Compound & Space group & System & Method & Force from third-order IFCs as % of that from second-order IFCs at classical thermal displacements & 4ph percentage of the scattering rate of heat-carrying modes & Wigner coherence term as a percentage of total κ$_L$ \\
\hline
ScZr$_3$F$_{15}$ & R$\bar{3}$c & at a temperature of 300 K & r²SCAN & 16 & 15 & 29 \\
lithium iron hydroxyphosphate & P$\bar{1}$ & at a temperature of 600 K & r2SCAN+U & 23 & 17 & 25 \\
BaSrSi & Pnma & at a temperature of 300 K & r²SCAN & 19 & 14 & 8 \\
Cu2MgSiTe3S & Cm & at 600 K & r2SCAN+rVV10 & 29 & 22 & 5 \\
MoO(PO$_4$) & P4/n & at a temperature of 300 K & r2SCAN+U+rVV10 & 13 & 6 & 2 \\
molybdenum trioxide & P6$_3$ & at a temperature of 300 K & r²SCAN & 14 & 5 & 3 \\
NiCoGeO$_4$ & Imma & at a temperature of 300 K & r2SCAN+U & 16 & 3 & 2 \\
SRO & P2$_1$/m & at a temperature of 600 K & r²SCAN & 22 & 22 & 8 \\
NiO & Fm-3m & at 300 K & r2SCAN+U & 17 & 10 & 0.00 \\
RbNb$_2$PS$_{10}$ & Pc & at a temperature of 300 K & r²SCAN & 16 & 20 & 35 \\
CoNbO$_4$ & C2/m & at a temperature of 600 K & r2SCAN+U & 18 & 6 & 4 \\
Nd$_3$UO$_6$Cl$_3$ & P6$_3$/m & at a temperature of 300 K & r²SCAN & 13 & 7 & 23 \\
BaP$_2$ & P2$_1$/c & at a temperature of 300 K & r2SCAN+rVV10 & 22 & 11 & 19 \\
stannite CZTSe & - & at a temperature of 300 K & r²SCAN & 22 & 16 & 2 \\
Sr$_3$RuO$_6$ & R$\bar{3}$ & at a temperature of 300 K & r²SCAN & 16 & 4 & 7 \\
moganite (silica) & - & at a temperature of 300 K & r²SCAN & 13 & 24 & 8 \\
FeF3 & Fd-3m & at 600 K & r2SCAN+U & 27 & 19 & 27 \\
ZnMnSnO$_4$ & P4$_1$22 & at a temperature of 300 K & r2SCAN+U & 16 & 7 & 7 \\
Mn$_2$Pt$_2$O$_7$ & Fd$\bar{3}$m & at a temperature of 300 K & r2SCAN+U & 12 & 6 & 7 \\
Mn$_5$Ge$_2$ & Ibam & at a temperature of 600 K & r²SCAN & 26 & 11 & 24 \\
MnCrTi(PO4)3 & R3c & at 600 K & r2SCAN+U & 18 & 27 & 50 \\
CuCd2GaSe4 & I-42m & at 300 K & r2SCAN+rVV10 & 22 & 20 & 3 \\
HgCdTe2 & Pmn21 & at 300 K & r2SCAN+rVV10 & 27 & 42 & 12 \\
CoSbS & P213 & at 300 K & r²SCAN & 13 & 3 & 1 \\
MoNi$_4$ & I4/m & at a temperature of 600 K & r²SCAN & 21 & 20 & 4 \\
rhombohedral barium titanate & - & at a temperature of 600 K & r²SCAN & 19 & 12 & 16 \\
columbite-type MgV2O6 & Pbcn & at 300 K & r²SCAN & 15 & 5 & 17 \\
Ti4SiN3 & P63/mmc & at 600 K & r²SCAN & 19 & 7 & 6 \\
MgZn3Se4 & P-43m & at 600 K & r²SCAN & 30 & 26 & 3 \\
Ti$_5$Sn$_3$ & P6$_3$/mcm & at a temperature of 300 K & r²SCAN & 14 & 7 & 4 \\
La$_4$SiO$_8$ & Pnma & at a temperature of 600 K & r²SCAN & 21 & 13 & 42 \\
inverse spinel copper ferrite & Imma & at a temperature of 300 K & r2SCAN+U & 18 & 7 & 3 \\